| Compound | Symmetry | Method | Result |
|---|---|---|---|
| HfVS4 | C2/m | r2SCAN+rVV10 | monolayer work function 6.25 eV; net magnetisation M of the isolated layer 1 μB per formula unit; layer height h from lowest to highest nucleus 2.93 Å; strain ε of the layer when freed from the bulk 0.0 %; bulk layer spacing d 5.80 Å |
| Cr3(PO4)4 | Cccm, no. 66 | r2SCAN+U+rVV10 | monolayer work function 8.96 eV; net magnetisation M of the isolated layer 6 μB per formula unit; layer height h from lowest to highest nucleus 8.83 Å; strain ε of the layer when freed from the bulk 0.0 %; bulk layer spacing d 9.43 Å; distance of closest approach between atoms of different layers 2.97 Å |
| Ba2Rh2Zn | R-3m, no. 166 | r2SCAN+rVV10 | monolayer work function 2.07 eV; layer height h from lowest to highest nucleus 4.68 Å; strain ε of the layer when freed from the bulk -0.6 %; bulk layer spacing d 9.30 Å; distance of closest approach between atoms of different layers 4.20 Å |
| TiSnS3 | P21/m, no. 11 | r2SCAN+rVV10 | monolayer work function 5.45 eV; layer height h from lowest to highest nucleus 6.02 Å; bulk layer spacing d 8.72 Å; distance of closest approach between atoms of different layers 3.57 Å |
| V2SeS3 | C2/m, no. 12 | r2SCAN+rVV10 | monolayer work function 5.61 eV; net magnetisation M of the isolated layer 2.04 μB per formula unit; layer height h from lowest to highest nucleus 3.17 Å; bulk layer spacing d 6.06 Å; distance of closest approach between atoms of different layers 3.57 Å |
| TiSnSe3 | P21/m | r2SCAN+rVV10 | monolayer work function 5.20 eV; net magnetisation M of the isolated layer 0.11 μB per formula unit; layer height h from lowest to highest nucleus 6.38 Å; bulk layer spacing d 9.22 Å; distance of closest approach between atoms of different layers 3.72 Å |
| CrSbTe4 | C2/m, no. 12 | r2SCAN+rVV10 | monolayer work function 5.28 eV; net magnetisation M of the isolated layer 2.47 μB per formula unit; layer height h from lowest to highest nucleus 3.41 Å; bulk layer spacing d 5.91 Å; distance of closest approach between atoms of different layers 3.42 Å |
| PdCr2Te6 | P-31m, no. 162 | r2SCAN+rVV10 | monolayer work function 5.27 eV; net magnetisation M of the isolated layer 5.34 μB per formula unit; layer height h from lowest to highest nucleus 3.32 Å; strain ε of the layer when freed from the bulk -6.1 %; bulk layer spacing d 5.76 Å; distance of closest approach between atoms of different layers 3.61 Å |